Computed values

crystal & case & method & remark & height of the -1/-2 charge-state transition level above the valence band maximum of monoclinic HfO$_2$ [eV] & ε(-1/-2) below the conduction band minimum of monoclinic HfO$_2$ [eV] & E$_t$ − E$_v$ (-1/-2), a-SiO$_2$ [eV] & (-1/-2) charge transition level below the CBM of amorphous SiO$_2$ [eV] \\
\hline
interstitial O near the monoclinic HfO$_2$(001)/amorphous SiO$_2$ interface & 2.3 Å into the monoclinic HfO2 from interface 2, bonded to 3 Hf at charge 0, bonded to 3 Hf at charge -2 & DFT-HSE06 & one site in one model; a metastable level; the defect moves or rebonds away from this site; its depth differs with its charge; this method missed its lab check & 1.98 & 3.70 & 2.58 & 4.90 \\